Simulation summary

Task: estimate the r2SCAN + spin-orbit coupling result for ZrSe2Br2 (P-1).
Answer: SOC-induced valence-band spin splitting 0.00 meV, linear-in-k valence-band spin-splitting parameter 0.00 eV Å, conduction-band spin splitting 0.00 meV and conduction band spin splitting parameter α_c 0.00 eV Å

Task: estimate the r2SCAN + spin-orbit coupling result for C13H6F5NO2 (P-1, No. 2).
Answer: SOC-induced valence-band spin splitting 0.00 meV, linear-in-k valence-band spin-splitting parameter 0.00 eV Å, conduction-band spin splitting 0.00 meV and conduction band spin splitting parameter α_c 0.00 eV Å

Q: What does r2SCAN + spin-orbit coupling give for C18H16N2O2S2 (P-1)?
A: The SOC-induced valence-band spin splitting is 0.00 meV, the linear-in-k valence-band spin-splitting parameter is 0.00 eV Å, the conduction-band spin splitting is 0.00 meV and the conduction band spin splitting parameter α_c is 0.00 eV Å.

Task: estimate the r2SCAN + spin-orbit coupling result for Pb2TeS (R-3m).
Answer: SOC-induced valence-band spin splitting 0.00 meV, linear-in-k valence-band spin-splitting parameter 0.00 eV Å, conduction-band spin splitting 0.00 meV and conduction band spin splitting parameter α_c 0.00 eV Å

Q: What does r2SCAN + spin-orbit coupling give for ilmenite-type CdGeO3?
A: The SOC-induced valence-band spin splitting is 0.00 meV, the linear-in-k valence-band spin-splitting parameter is 0.00 eV Å, the conduction-band spin splitting is 0.00 meV and the conduction band spin splitting parameter α_c is 0.00 eV Å.

Task: estimate the r2SCAN + spin-orbit coupling result for C11H10Br2O2 (P-1, No. 2).
Answer: SOC-induced valence-band spin splitting 0.00 meV, linear-in-k valence-band spin-splitting parameter 0.00 eV Å, conduction-band spin splitting 0.00 meV and conduction band spin splitting parameter α_c 0.00 eV Å

Q: What does r2SCAN + spin-orbit coupling give for Li2PbHgBr6 (R3, No. 146)?
A: The SOC-induced valence-band spin splitting is 97 meV, the conduction-band spin splitting is 37 meV and the conduction band spin splitting parameter α_c is 0.32 eV Å.

Task: estimate the r2SCAN + spin-orbit coupling result for SbAsSe3 (Pnma, No. 62).
Answer: SOC-induced valence-band spin splitting 0.00 meV, linear-in-k valence-band spin-splitting parameter 0.00 eV Å, conduction-band spin splitting 0.00 meV and conduction band spin splitting parameter α_c 0.00 eV Å

Task: estimate the r2SCAN + spin-orbit coupling result for Cs2KTlF6 (Fm-3m).
Answer: SOC-induced valence-band spin splitting 0.00 meV, linear-in-k valence-band spin-splitting parameter 0.00 eV Å, conduction-band spin splitting 0.00 meV and conduction band spin splitting parameter α_c 0.00 eV Å

Q: What does r2SCAN + spin-orbit coupling give for In2S3 (C2/m, No. 12)?
A: The SOC-induced valence-band spin splitting is 0.00 meV, the linear-in-k valence-band spin-splitting parameter is 0.00 eV Å, the conduction-band spin splitting is 0.00 meV and the conduction band spin splitting parameter α_c is 0.00 eV Å.

Q: What does r2SCAN + spin-orbit coupling give for CuBO2 (I-42d, No. 122)?
A: The SOC-induced valence-band spin splitting is 51 meV and the conduction-band spin splitting is 0.00 meV.

Q: What does r2SCAN + spin-orbit coupling give for Zr2(AsO4)2(SO4) (Cc, No. 9)?
A: The SOC-induced valence-band spin splitting is 0.00 meV, the conduction-band spin splitting is 17 meV and the conduction band spin splitting parameter α_c is 0.21 eV Å.

Q: What does r2SCAN + spin-orbit coupling give for LiAgZn2F8 (Cmmm)?
A: The SOC-induced valence-band spin splitting is 0.00 meV, the linear-in-k valence-band spin-splitting parameter is 0.00 eV Å, the conduction-band spin splitting is 0.00 meV and the conduction band spin splitting parameter α_c is 0.00 eV Å.

Q: What does r2SCAN + spin-orbit coupling give for InTe (R-3m, No. 166)?
A: The SOC-induced valence-band spin splitting is 0.00 meV, the linear-in-k valence-band spin-splitting parameter is 0.00 eV Å, the conduction-band spin splitting is 0.00 meV and the conduction band spin splitting parameter α_c is 0.00 eV Å.

Task: estimate the r2SCAN + spin-orbit coupling result for TlHgAuS2 (P2/c, No. 13).
Answer: SOC-induced valence-band spin splitting 0.00 meV, linear-in-k valence-band spin-splitting parameter 0.00 eV Å, conduction-band spin splitting 0.00 meV and conduction band spin splitting parameter α_c 0.00 eV Å

Q: What does r2SCAN + spin-orbit coupling give for Cs2SnSb2S6 (P-3, No. 147)?
A: The SOC-induced valence-band spin splitting is 0.00 meV, the linear-in-k valence-band spin-splitting parameter is 0.00 eV Å, the conduction-band spin splitting is 0.00 meV and the conduction band spin splitting parameter α_c is 0.00 eV Å.

Task: estimate the r2SCAN + spin-orbit coupling result for In2Sn3Br8 (C2/m, No. 12).
Answer: SOC-induced valence-band spin splitting 0.00 meV, linear-in-k valence-band spin-splitting parameter 0.00 eV Å, conduction-band spin splitting 0.00 meV and conduction band spin splitting parameter α_c 0.00 eV Å

Task: estimate the r2SCAN + spin-orbit coupling result for Cs2Sb2B2O7 (P-3m1, No. 164).
Answer: SOC-induced valence-band spin splitting 0.00 meV, linear-in-k valence-band spin-splitting parameter 0.00 eV Å, conduction-band spin splitting 0.00 meV and conduction band spin splitting parameter α_c 0.00 eV Å

Q: What does r2SCAN + spin-orbit coupling give for C16H20INO2 (P-1, No. 2)?
A: The SOC-induced valence-band spin splitting is 0.00 meV, the linear-in-k valence-band spin-splitting parameter is 0.00 eV Å, the conduction-band spin splitting is 0.00 meV and the conduction band spin splitting parameter α_c is 0.00 eV Å.

Task: estimate the r2SCAN + spin-orbit coupling result for alpha-dicalcium silicate hydrate (Ca2SiO3(OH)2).
Answer: SOC-induced valence-band spin splitting 0.00 meV, linear-in-k valence-band spin-splitting parameter 0.00 eV Å, conduction-band spin splitting 0.00 meV and conduction band spin splitting parameter α_c 0.00 eV Å

Q: What does r2SCAN + spin-orbit coupling give for BaAtF (P4/nmm, No. 129)?
A: The SOC-induced valence-band spin splitting is 0.00 meV, the linear-in-k valence-band spin-splitting parameter is 0.00 eV Å, the conduction-band spin splitting is 0.00 meV and the conduction band spin splitting parameter α_c is 0.00 eV Å.

Q: What does r2SCAN + spin-orbit coupling give for Hf2TiO6 (P4_2/mnm, No. 136)?
A: The SOC-induced valence-band spin splitting is 0.00 meV, the linear-in-k valence-band spin-splitting parameter is 0.00 eV Å, the conduction-band spin splitting is 0.00 meV and the conduction band spin splitting parameter α_c is 0.00 eV Å.

Q: What does r2SCAN + spin-orbit coupling give for ordered TlInTe0.5Se1.5 (Fmm2, No. 42)?
A: The SOC-induced valence-band spin splitting is 8 meV, the linear-in-k valence-band spin-splitting parameter is 0.36 eV Å, the conduction-band spin splitting is 8 meV and the conduction band spin splitting parameter α_c is 0.22 eV Å.

Q: What does r2SCAN + spin-orbit coupling give for Cs2KMg2Br7 (I4/mmm, No. 139)?
A: The SOC-induced valence-band spin splitting is 0.00 meV, the linear-in-k valence-band spin-splitting parameter is 0.00 eV Å, the conduction-band spin splitting is 0.00 meV and the conduction band spin splitting parameter α_c is 0.00 eV Å.

Task: estimate the r2SCAN + spin-orbit coupling result for vacancy-ordered double perovskite Cs2PtCl6 (Fm-3m, No. 225).
Answer: SOC-induced valence-band spin splitting 0.00 meV, linear-in-k valence-band spin-splitting parameter 0.00 eV Å, conduction-band spin splitting 0.00 meV and conduction band spin splitting parameter α_c 0.00 eV Å

Q: What does r2SCAN + spin-orbit coupling give for C6H4N2O2S (P21/c)?
A: The SOC-induced valence-band spin splitting is 0.00 meV, the linear-in-k valence-band spin-splitting parameter is 0.00 eV Å, the conduction-band spin splitting is 0.00 meV and the conduction band spin splitting parameter α_c is 0.00 eV Å.

Task: estimate the r2SCAN + spin-orbit coupling result for ordered NaNbSe0.5S1.5 (P3m1, No. 156).
Answer: SOC-induced valence-band spin splitting 0.00 meV and conduction-band spin splitting 10 meV

Task: estimate the r2SCAN + spin-orbit coupling result for Fr3KF4 (Cmmm, No. 65).
Answer: SOC-induced valence-band spin splitting 0.00 meV, linear-in-k valence-band spin-splitting parameter 0.00 eV Å, conduction-band spin splitting 0.00 meV and conduction band spin splitting parameter α_c 0.00 eV Å

Task: estimate the r2SCAN + spin-orbit coupling result for Rb2YBiO4 (P2/m, No. 10).
Answer: SOC-induced valence-band spin splitting 0.00 meV, linear-in-k valence-band spin-splitting parameter 0.00 eV Å, conduction-band spin splitting 0.00 meV and conduction band spin splitting parameter α_c 0.00 eV Å

Q: What does r2SCAN + spin-orbit coupling give for Sc2Ti2O5Se2 (I4/mmm, No. 139)?
A: The SOC-induced valence-band spin splitting is 0.00 meV, the linear-in-k valence-band spin-splitting parameter is 0.00 eV Å, the conduction-band spin splitting is 0.00 meV and the conduction band spin splitting parameter α_c is 0.00 eV Å.

Task: estimate the r2SCAN + spin-orbit coupling result for K2PbHfTe4 (P2/m, No. 10).
Answer: SOC-induced valence-band spin splitting 0.00 meV, linear-in-k valence-band spin-splitting parameter 0.00 eV Å, conduction-band spin splitting 0.00 meV and conduction band spin splitting parameter α_c 0.00 eV Å

Q: What does r2SCAN + spin-orbit coupling give for C10H12La2O16 (P2_1/c, No. 14)?
A: The SOC-induced valence-band spin splitting is 0.00 meV, the linear-in-k valence-band spin-splitting parameter is 0.00 eV Å, the conduction-band spin splitting is 0.00 meV and the conduction band spin splitting parameter α_c is 0.00 eV Å.